First-principles data

formula  symmetry  theory  result
Ba4ZnIn  P4/mmm  r2SCAN+rVV10  Drude plasma frequency 2.72 eV; √⟨v_F²⟩ 4.56 ×10⁵ m/s; ρλ 31.4 ×10⁻¹⁶ Ω m²; plasma frequency along the direction where it is lowest 1.22 eV; largest principal value of ωp 3.22 eV; product of bulk resistivity and mean free path (ρ0λ) along the optimal axis 22.7 ×10⁻¹⁶ Ω m²
V2W5Cr  Pbam, no. 55  r2SCAN meta-GGA  magnitude of CQ(Cr) 4.37 MHz; highest-frequency Cr NQR line 2.29 MHz